{"compound": "ordered InTe0.5Se0.5", "space_group": "P3m1, #156", "method": "LDA", "formation energy from the elements [eV per atom]": -0.37}
{"compound": "ordered Mg0.4Zn0.6O", "space_group": "R3m, #160", "system": "at 3 GPa", "method": "rigid-ion Morse (force field)", "cell volume per atom [A^3/atom]": 11.6}
{"compound": "zinc-blende ZnS", "space_group": "F-43m", "observed": "band gap 3.8 eV (cubic, single crystal)", "method": "GLLB-SC", "calculated VBM–CBM gap [eV]": 3.74}
{"compound": "AgSbSSe", "space_group": "R3m, #160", "system": "on the lattice of AgAuSSe", "method": "LAK", "density of states N(E) averaged over approximately EF ± 0.2 eV [states/eV per atom]": 0.345, "average band velocity magnitude at EF [10⁵ m/s]": 3.551}